{"formula": "reaction Ru(acac)2(CO)2* → Ru(acac)2(CO)* + CO* on Ru/Si-terminated CsCl-type RuSi(110)", "case": "acac: acetylacetonate", "xc": "rev-vdW-DF2", "Ru-C distance in the transition state (breaking bond) [Å]": 2.35, "magnitude of the transition state's imaginary frequency (rigid slab) [cm-1]": 20, "net Bader charge on the adsorbate in the transition state [e]": -0.35, "zero-point correction to the forward barrier [eV]": -0.03}
{"formula": "reaction Ru(PhEt)(chd)* → Ru(PhEt)* + chd* on Ru(10-15)", "case": "PhEt: ethylbenzene, chd: 1,3-cyclohexadiene", "xc": "rev-vdW-DF2", "Ru-C distance in the transition state (breaking bond) [Å]": 3.13, "magnitude of the transition state's imaginary frequency (rigid slab) [cm-1]": 67, "net Bader charge on the adsorbate in the transition state [e]": -0.65, "zero-point correction to the forward barrier [eV]": -0.03}